GW (G₀W₀@r2SCAN) predicts that CoRh3S4Sb4 (space group R3) has a calculated lowest direct band-gap energy E_dir of 1.779 eV.
PET-OMat-S (machine-learned potential) predicts that FeGa5Ni4 (space group P4/mmm) has a Voigt–Reuss–Hill shear modulus of 49.58 GPa, a Young's modulus E in the Hill approximation of 134.4 GPa, an elastic modulus C11 of 185.8 GPa, an elastic modulus C12 of 136.4 GPa, an elastic modulus C13 of 140.8 GPa and an elastic modulus C33 of 183.2 GPa.
B3LYP gives Rb2Sb2Se3Te (space group P1) a calculated lowest direct band-gap energy E_dir of 2.478 eV.
PBEsol+SOC gives U2O2Te (space group I4/mmm) (remark: doubtful) a N(E) within ~0.2 eV of EF of 1.919 states/eV per atom.
r2SCAN+rVV10 gives BaNiP4Pd (space group I-4m2) (under uniaxial strain of -1% in the [100] direction) an atomic volume of 18.5 Å³ per atom.
WC+SOC gives AlTe (space group Fm-3m) (cell parameters taken from InTe) a N(E) within ~0.2 eV of EF of 0.530 states/eV per atom and a mean Fermi velocity ⟨vF⟩ of 8.461 10⁵ m/s.
rVV10 gives C18H10Cl2O2Se2 (space group P-1) (remark: doubtful) a conduction-band effective mass of 5.25 m₀.
MACE-MPA-0 (machine-learned potential) gives Fe4PdPt3 (space group Pmmm) a Voigt–Reuss–Hill shear modulus of 83.10 GPa, a Young's modulus E in the Hill approximation of 218.4 GPa, a Voigt-Reuss-Hill Poisson ratio ν_VRH of 0.314, a polycrystalline longitudinal elastic wave velocity vl of 4.769 km/s, a polycrystalline transverse sound velocity of 2.482 km/s and a Debye temperature derived from elastic moduli of 342.4 K.
HSE06 gives AlFeO3 (space group R3c) (remark: not the ground state) a calculated VBM–CBM gap of 3.19 eV.
LDA predicts that Ge3Se3SnTe (space group Pm) (+3.38% [010]/[100] shear strain) (remark: doubtful: the gap is so narrow that the bands may be inverted) has a conduction-band effective mass of 0.15 m₀.
PBEsol+DMFT predicts that AgCrZr2 (space group P4/mmm) has a maximum dynamically screened moment of a d shell in the paramagnetic state of 0.552 Bohr magnetons, a largest instantaneous d-shell magnetic moment of 2.002 Bohr magnetons and a quasiparticle mass enhancement factor m*/mb of 1.243.
SevenNet-l3i5 (machine-learned potential) predicts that Ni2Ta (space group Fd-3m) has an E_f of -0.25 eV/atom.